Ni5Al3 in Cmmm, +2% (100) biaxial strain, out-of-plane dimension fixed / DFT (LDA) / DOS near E_F (about ±0.2 eV) 0.505 states/eV per atom / strain energy per atom 10.94 meV/atom / average of the two in-plane principal stresses (tension taken as positive) 7.612 GPa
Ba2RuRhGe2 in P-4m2 / DFT-PBEsol / DOS near E_F (about ±0.2 eV) 0.584 states/eV per atom / Voigt–Reuss–Hill shear modulus 22.05 GPa / VRH Young's modulus 53.04 GPa / elastic tensor component C11 119.8 GPa / elastic tensor component C12 42.67 GPa / elastic tensor component C13 14.56 GPa
LaYRu2Si2 in P4mm / rev-vdW-DF2 / DOS near E_F (about ±0.2 eV) 0.732 states/eV per atom
Y4ZnSi3 in P4/mmm, lattice fixed to that of Y4ZnGa3 / mBEEF / DOS near E_F (about ±0.2 eV) 0.725 states/eV per atom
Zr3RhIn3Ge2 in P-62m / DFT-r2SCAN / DOS near E_F (about ±0.2 eV) 0.803 states/eV per atom
Ba2TiS2Se2 in I4/mmm / DFT (LDA) / DOS near E_F (about ±0.2 eV) 0.245 states/eV per atom
SrSn2 in P-3m1 / LDA (VWN) / DOS near E_F (about ±0.2 eV) 0.113 states/eV per atom
B2 CoAl in Pm-3m / HSE03 / DOS near E_F (about ±0.2 eV) 0.225 states/eV per atom / average Fermi velocity 3.406 10⁵ m/s
CsCl-type LiPd in Pm-3m, +3% biaxial strain in the (111) plane / DFT-PBEsol / DOS near E_F (about ±0.2 eV) 0.352 states/eV per atom / average Fermi velocity 7.537 10⁵ m/s / strain energy per atom 11.04 meV/atom / average of the two in-plane principal stresses (tension taken as positive) 4.603 GPa
BaHgSbH in P4/nmm, lattice fixed to that of BaHgAsH / PBEsol+D3(BJ) / DOS near E_F (about ±0.2 eV) 0.127 states/eV per atom
ordered Zr0.25Ti0.75Si in Cm, +2% strain applied along the [100] axis / DFT-r2SCAN / DOS near E_F (about ±0.2 eV) 0.358 states/eV per atom / strain energy per atom 3.193 meV/atom / uniaxial stress (tension positive) 3.299 GPa
Ba3InO in Pm-3m / TM / DOS near E_F (about ±0.2 eV) 0.994 states/eV per atom
PtCdAgZn in P4mm, lattice fixed to that of PtAuAgZn / DFT-r2SCAN / DOS near E_F (about ±0.2 eV) 0.285 states/eV per atom / polarization-averaged intraband plasma energy 7.115 eV / ω_p (basal plane) 6.928 eV / intraband plasma frequency ω_p (E ∥ c) 7.474 eV / direction-averaged resistivity scaling figure of merit (ρ_0λ) 10.71 10⁻¹⁶ Ω m² / in-plane ρ_0 × λ (⊥ c) 10.85 10⁻¹⁶ Ω m²
Hf2BiN in P6_3/mmc / AM05 / DOS near E_F (about ±0.2 eV) 0.517 states/eV per atom
Ti4Zn in I4/mmm, biaxially strained by -1.2% in the (100) plane / HSEsol / DOS near E_F (about ±0.2 eV) 0.741 states/eV per atom / strain energy per atom 3.804 meV/atom / average of the two in-plane principal stresses (tension taken as positive) -3.301 GPa
CaScCu2Pb2 in P-3m1, biaxially strained by +0.5% in the (0001) plane / DFT-HSE06 / DOS near E_F (about ±0.2 eV) 0.344 states/eV per atom / average of the two in-plane principal stresses (tension taken as positive) 0.748 GPa
Hf3ZrCN3 in Pm-3m / MS2 / DOS near E_F (about ±0.2 eV) 0.271 states/eV per atom
LaTaC2 in R-3m / DFT-r2SCAN / DOS near E_F (about ±0.2 eV) 0.245 states/eV per atom / average Fermi velocity 4.612 10⁵ m/s / polarization-averaged intraband plasma energy 3.091 eV / ω_p (basal plane) 3.015 eV / intraband plasma frequency ω_p (E ∥ c) 3.236 eV / direction-averaged resistivity scaling figure of merit (ρ_0λ) 25.96 10⁻¹⁶ Ω m²
LuIrSi3 in I4mm / PBEsol+U+SOC / DOS near E_F (about ±0.2 eV) 0.260 states/eV per atom
SnGeSi in P-3m1, [11-20], [1-100] shear strain component = +1.8% / vdW-DF3-opt2 / DOS near E_F (about ±0.2 eV) 0.040 states/eV per atom
Ta2Ru in P4/mmm / DFT-r2SCAN / DOS near E_F (about ±0.2 eV) 0.763 states/eV per atom
MgWRu2 in P4/mmm / rSCAN / DOS near E_F (about ±0.2 eV) 0.358 states/eV per atom / average Fermi velocity 4.199 10⁵ m/s
BaRh2Cu in R-3m / DFT-HSE06 / DOS near E_F (about ±0.2 eV) 0.384 states/eV per atom / average Fermi velocity 4.436 10⁵ m/s
Mn2C in I4/mcm, lattice fixed to that of Mn2B / DFT-PBEsol / DOS near E_F (about ±0.2 eV) 1.182 states/eV per atom / spin polarisation in the vicinity of the Fermi level 31.49 % / maximum spin magnetic moment on a single atom 0.534 Bohr magnetons
rock salt ZrC in Fm-3m, biaxially strained by -1.5% in the (110) plane / DFT-PBEsol / DOS near E_F (about ±0.2 eV) 0.150 states/eV per atom / average Fermi velocity 5.428 10⁵ m/s / strain energy per atom 9.418 meV/atom / average of the two in-plane principal stresses (tension taken as positive) -8.117 GPa
zinc blende MnN in F-43m / DFT-PBEsol / DOS near E_F (about ±0.2 eV) 0.578 states/eV per atom / average Fermi velocity 1.407 10⁵ m/s
FeCd2 in Cmcm / DFT-PBEsol / DOS near E_F (about ±0.2 eV) 0.517 states/eV per atom / spin polarisation in the vicinity of the Fermi level -38.50 % / maximum spin magnetic moment on a single atom 2.576 Bohr magnetons
CuScSe2 in P4/mmm / HISS / DOS near E_F (about ±0.2 eV) 0.200 states/eV per atom / average Fermi velocity 4.860 10⁵ m/s
CaMgAu2Sn in I-4m2, lattice fixed to that of SrMgAu2Sn / DFT-r2SCAN / DOS near E_F (about ±0.2 eV) 0.500 states/eV per atom
MgZrAu2 in P63/mmc / PBEsol+SOC / DOS near E_F (about ±0.2 eV) 0.460 states/eV per atom
Ta2Nb2AsN3 in Pmm2, biaxially strained by -1.6% in the (001) plane / DFT-PBEsol / DOS near E_F (about ±0.2 eV) 0.229 states/eV per atom / strain energy per atom 11.76 meV/atom / average of the two in-plane principal stresses (tension taken as positive) -9.513 GPa
Ag4Cd in Immm / DFT-r2SCAN / DOS near E_F (about ±0.2 eV) 0.266 states/eV per atom